Calculated properties

Ge$_{2}$TaMoN$_{5}$ (P$\bar{6}$m2, hexagonal) | r²SCAN | computed band gap 0.00 eV
intermetallic Nd$_{3}$Ni$_{2}$In$_{2}$Sn$_{5}$ (110) surface (Cmmm, orthorhombic), non-spin-polarized | r²SCAN | surface energy per unit area 0.85 J/m2
yttrium silver sulfide (YAgS$_{2}$) (Pnma, orthorhombic), (001) surface plane | r²SCAN (remark: perhaps lowered by a distortion) | surface energy per unit area 0.62 J/m2
SrCa$_{2}$Be$_{2}$ZnSi$_{3}$ (334) surface (Cmcm, orthorhombic) | DFT-LDA | work function 3.79 eV
lanthanum nickel gallium oxide (La$_{2}$NiGaO$_{6}$) (P2$_{1}$/c, monoclinic) | r²SCAN+U | theoretical density 7.15 g/cc | decomposition energy (negative if stable) 31 meV/atom
scandium ruthenium bromide (Sc$_{3}$RuBr$_{4}$) (Pnma, orthorhombic), (001) surface plane | r²SCAN+rVV10 | surface energy per unit area 0.21 J/m2
BaMg2N2 (P-3m1) | r²SCAN+rVV10 | E$_{form}$ -0.81 eV per atom
BiTi$_{6}$S$_{13}$Br (R3, rhombohedral) | HSE06+D3 | magnetic moment per atom 0.00 μB per atom
magnesium niobium oxide (Mg$_{7}$Nb$_{18}$O$_{36}$) (P$\bar{3}$m1, trigonal) | r²SCAN | bulk elastic modulus 115 GPa
intermetallic Ba$_{2}$Pt$_{2}$CdZn (P$\bar{4}$m2, tetragonal) | r²SCAN | E$_{form}$ -0.65 eV per atom
aluminum tin fluoride (AlSnF$_{7}$) (Imma, orthorhombic), (100) surface plane | r²SCAN | energy of adsorption of CO using the density functional chosen for this attempt -0.42 eV | intramolecular bond distance in adsorbed CO 1.117 Å
magnesium aluminum tin nitride (MgAl$_{2}$SnN$_{4}$) (I$\bar{4}$, tetragonal), (112) surface plane | r²SCAN (remark: may be polar) | surface energy per unit area 2.75 J/m2
calcium yttrium nitride (CaY$_{4}$N$_{4}$) (I4/m, tetragonal) | r²SCAN | computed band gap 0.00 eV
NaAgBeSiS$_{4}$ (Pc, monoclinic), P at the S position | the study of a defect (r²SCAN, along one configuration coordinate) | HR factor of the defect 9.1 | RT width of the acceptor PL band 0.39 eV
Pd$_{2}$(SeO$_{3}$)(TeO$_{3}$) (Pm, monoclinic) | r²SCAN+rVV10 | mean atomic volume 15.1 Å3/atom
Mg2NiO3 (C2/m) | r²SCAN+U | E$_{form}$ -2.45 eV per atom
Cu$_{4}$Si$_{5}$O$_{12}$ (I$\bar{4}$, tetragonal) | HSE | E$_{form}$ -2.19 eV per atom
Lu2NiSb2 (P-4m2) | r²SCAN | theoretical density 9.25 g/cc | decomposition energy (negative if stable) 35 meV/atom | cohesive energy of the solid 4.70 eV per atom | Fermi-level density of states 0.15 per eV per atom
Li2Co2Ga3 (I4/mmm) | r²SCAN+rVV10 | magnetic moment per atom 0.00 μB per atom
Ta$_{7}$Se$_{2}$S (P4/nmm, tetragonal) | r²SCAN+rVV10 | Wulff shape elongation 1 | Wulff shape flatness 6.37 | fraction of the Wulff shape covered by the predominant {hkl} family 77 % | Wulff-averaged surface energy 0.67 J/m2 | 5 nm particle formation energy -0.365 eV per atom | particle sphericity from the Wulff construction 0.55
intermetallic BaTb$_{2}$Rh$_{3}$Ir$_{3}$ (P$\bar{3}$m1, trigonal) | a learned potential, on a structure that the potential relaxed and DFT didn't | volume of the MLFF-optimized structure without DFT optimization 18.30 Å3/atom | energy of formation ΔE$_{f}$ from a machine-learned interatomic potential at the geometry optimized with that potential rather than DFT -0.562 eV per atom | MLIP energy above competing phases (MLIP-relaxed structure, no DFT relaxation) 16 meV/atom
Ta4O5 (Cmmm) | r²SCAN | E$_{form}$ -2.38 eV per atom
Co2GeO6 (P42/mnm) | r²SCAN | bulk elastic modulus 264 GPa
K$_{8}$Bi$_{7}$SbO$_{24}$ (R3, rhombohedral) | HSE | computed band gap 2.83 eV